First-principles data

r2SCAN+U predicts that CuZn(SO$_{4}$)$_{2}$ in P2$_{1}$/c, No. 14 has an avg. spin mag. moment per Cu (own + induced) of 1 μB.
r²SCAN gives Rh$_{4}$Zn$_{3}$Sn in R$\bar{3}$m, No. 166 a minimum Rh–Zn interatomic distance of 2.55 Å and a minimum Rh–Sn interatomic distance of 2.64 Å.
r²SCAN predicts that Ra2PaF11 in Ibam has a mean Bader basin volume V$_{Bader}$ of Ra of 30.1 Å³, a mean Bader basin volume V$_{Bader}$ of Pa of 14.3 Å³ and a mean Bader basin volume V$_{Bader}$ of F of 15.5 Å³.
r²SCAN predicts that ScPdPtGa in F$\bar{4}$3m, No. 216 has a K$_{0}$ of 155 GPa.
r²SCAN predicts that Sc4Ga2S in C2/m has a minimum Sc–S interatomic distance of 2.53 Å and a Ga–Ga nearest-neighbor distance of 2.55 Å.
r²SCAN gives MgZnGa$_{6}$ in P4/mmm, No. 123 (remark: elastically unstable) a mass density of 6.07 g/cm³.
r²SCAN gives the 155Gd Mössbauer spectrum of GdMo$_{5}$O$_{8}$ in P2$_{1}$/c, No. 14 a Gd IS (vs. SmPd$_{3}$ source) of 0.63 mm/s, an eQV_zz(Gd) of -6.44 mm/s, a principal EFG component V$_{zz}$ at the Gd site of -14.6 ×10²¹ V/m² and a gadolinium electric field gradient (EFG) asymmetry parameter of 0.69.
r2SCAN+rVV10 predicts that Sb$_{2}$Po$_{2}$S in R$\bar{3}$m, No. 166 has a density of electronic states at ε$_{F}$ of 0.001 per eV per atom.
r2SCAN+U gives MnRhTaO$_{6}$ in P4$_{2}$nm, No. 102 a magnetization M of 0.0 μB per atom.
r²SCAN predicts that BaRuTeO$_{6}$ in P312, No. 149 has a shear modulus of 39.3 GPa, an elastic modulus of 104 GPa, a ν of 0.32, a mass density of 5.53 g/cm³, a bulk modulus B of 89.3 GPa and a universal anisotropy index (5G_V/G$_{R}$ + K$_{V}$/K$_{R}$ − 6) of 1.3.
r²SCAN predicts that CuPd$_{3}$Se$_{6}$ in R3, No. 146 has a ρλ figure of merit along the worst transport axis of 28.7 ×10⁻¹⁶ Ω m².
r²SCAN predicts that ZnAu$_{2}$(SO$_{4}$)$_{4}$ in Fdd2, No. 43 has a m$_{h}$* along a of 8.5 mₑ, a c-axis hole effective mass of 15 mₑ and a m*$_{h}$,b of 30 mₑ.